| crystal | system | theory | remark | result |
|---|---|---|---|---|
| alpha-alumina | Taᵢ, charge +2, spin 1/2, about Ci symmetry, nucleus: Ta with 6 O at 2.08 to 2.11 Å and 2 Al at 2.33 Å, part of the defect and with the most spin | HSE | transition-metal guests' couplings missed their lab check; this charge is never the stable one; the orbital term is left out, and may be large; the isotropic part lacks core polarization; in a test radical the isotropic part was over 25% off the all-electron value | dipolar hyperfine coupling constant of ¹⁸¹Ta (T in A∥ = a_iso + 2T) -63.0 MHz |
| amorphous Ga-Zn oxide (Ga:Zn = 2:1) | O atom (bonded to 2 Ga and 1 Zn at 1.82 to 1.99 Å) (the lower in coupling of 2 such), defect-free, quenched sample 6 | HSE06 on r2SCAN geometries | such values missed their lab check; a learned potential made the glass; the sign means little, as η is near 1 | ¹⁷O C_Q 5.48 MHz |